Calculated properties

RuScAg2O5 (I4mm) / r2SCAN meta-GGA / V/N 13.2 Å³ per atom
GaGdO2 (P2/m) / r2SCAN meta-GGA / V/N 16.8 Å³ per atom
MgLi2As2 (R-3m) / r²SCAN+rVV10 / V/N 17.2 Å³ per atom
Zn3PtPdIrCoCr (P4/nmm) / r2SCAN meta-GGA / V/N 13.6 Å³ per atom
YSm2LiTe5 (Cmc2_1) / r2SCAN meta-GGA / V/N 31.8 Å³ per atom
Pt3RhCo4 (P4/mmm) / r2SCAN meta-GGA / V/N 13.2 Å³ per atom
ZrPb2O5 (I4/mmm) / r²SCAN+rVV10 / V/N 14.8 Å³ per atom
Ti5As2 (P2_1/m) / r²SCAN+rVV10 / V/N 16.0 Å³ per atom
FeTiB2O6 (P-31c) / r²SCAN+U / V/N 9.4 Å³ per atom
W3Ge2 (P2_1/m) / r2SCAN meta-GGA / V/N 18.8 Å³ per atom
Y2BaS4 (P-4m2) / r²SCAN+rVV10 / V/N 23.6 Å³ per atom
ThTe2 (P-3m1) / r²SCAN+rVV10 / V/N 40.0 Å³ per atom
Sc2SbTe3 (Cm) / r²SCAN+rVV10 / V/N 29.8 Å³ per atom
Sn2MoNb (Pmma) / r2SCAN meta-GGA / V/N 24.9 Å³ per atom
VTiLaO6 (P-1), spin-restricted / r2SCAN meta-GGA / V/N 14.1 Å³ per atom
NbMg (Cmme) / r2SCAN meta-GGA / V/N 19.8 Å³ per atom